Simulation summary

DFT (r2SCAN) gives BeScON (space group No. 29) a formation energy of -2.48 eV per atom. r2SCAN+rVV10 predicts that SbICl₂ (space group No. 2) has a formation energy of -0.82 eV per atom. r2SCAN+U+rVV10 predicts that CoSnNbO₆ (space group No. 3) has a formation energy of -2.10 eV per atom. r2SCAN+rVV10 gives Sb5B24O2N22Br6F (space group P1) a formation energy of -1.31 eV per atom. r2SCAN+rVV10 predicts that CuTaF₈ (space group No. 13) has a formation energy of -2.75 eV per atom. DFT (r2SCAN) predicts that Ag₃B₇O₁₃Cl (space group No. 219) has a formation energy of -1.95 eV per atom. r2SCAN+rVV10 predicts that Au₂(O₂)F₆ (space group No. 12) has a formation energy of -0.88 eV per atom. r2SCAN+rVV10 predicts that SrMg₂O₃ (space group No. 71) has a formation energy of -2.96 eV per atom. DFT (r2SCAN) predicts that La₂Mg₃N₄ (space group No. 12) has a formation energy of -0.99 eV per atom. r2SCAN+rVV10 gives Li₃Al₃H₄ (space group No. 166) (non-spin-polarized) a formation energy of -0.23 eV per atom. DFT (r2SCAN) predicts that SrMo₂O₇ (space group No. 1) has a formation energy of -2.45 eV per atom. DFT (r2SCAN) gives BaSr₂MoSe₆ (space group No. 140) a formation energy of -1.41 eV per atom. r2SCAN+U predicts that Cu2PdO3 (space group C2/c) has a formation energy of -0.78 eV per atom. DFT (r2SCAN) gives Sc₃S₄ (space group No. 227) a formation energy of -2.08 eV per atom. DFT-PBEsol predicts that MoMn₂C (space group No. 63) has a formation energy of -0.09 eV per atom. DFT (r2SCAN) predicts that VWCu2 (space group P21/m) has a formation energy of -0.01 eV per atom. DFT (r2SCAN) predicts that Cu₂SiO₅ (space group No. 2) has a formation energy of -1.44 eV per atom. r2SCAN+rVV10 gives Sb2PoTe2 (space group R-3m) a formation energy of -0.08 eV per atom. DFT (r2SCAN) predicts that BiOsO4 (space group Pnna) has a formation energy of -1.23 eV per atom. r2SCAN+rVV10 gives Cu₂Ge₂Te₃ (space group No. 4) a formation energy of -0.06 eV per atom. DFT (r2SCAN) gives SrCu3SbO5 (space group C2/c) a formation energy of -1.44 eV per atom. r2SCAN+rVV10 predicts that AuNbSbTe4 (space group C2/m) has a formation energy of -0.25 eV per atom. r2SCAN+U+rVV10 predicts that MnRuO₃(SO₄) (space group No. 2) has a formation energy of -1.41 eV per atom. DFT (r2SCAN) gives LuTe₂ (space group No. 12) a formation energy of -1.21 eV per atom.